Calculated properties

[HSE06 on r2SCAN geometries] glassy InGaZnO4, H atom (of a hydroxyl; nearest O at 0.975 and 1.92 Å; its O has Ga at 1.92 Å (which has 4 O), Zn at 2.16 Å (5 O)) at interstitial H (charge +1; as a hydroxyl; nearest metals Ga at 2.3 Å, Zn at 2.4 Å, Zn at 2.6 Å, In at 2.8 Å and In at 2.8 Å) (remark: such values missed their lab check, which had only other elements; a learned potential made the glass; includes a lasting rearrangement of the glass): C_Q(²H) = 0.268 MHz, η (EFG) = 0.01
[HSE06-D3(BJ)//r2SCAN+rVV10] methylated a-SiO2 representing SiOCH, with surface densities of 2.8 nm⁻² for Si-CH3 and 1.4 nm⁻² for OH, reaction O-H* + MoOCl4 → O-MoCl4(OH)*, 1.45 nm² surface unit cell (remark: not checked against measurements; one patch of a glass that a learned potential made; the slab may have a lower form): reaction energy from the separated reactants to the adsorbed products = 0.05 eV